Computed values

Compound; Space group; System; Method; Remark; Result
cubic BaSrCaFeO6; F-43m; K_{Ca} center, 1 out of 4; r²SCAN; doubtful; "electronic DOS in a window of about ±0.4 eV centered on the Fermi energy 0.283 states/eV per atom; net spin magnetic moment per cell 13 μ_B"
triclinic Zr3S5Se; P1; Br_{Se} center, 1 out of 4; SG4; doubtful: it includes the strain energy of another functional's geometry; substitution energy E_sub -0.52 eV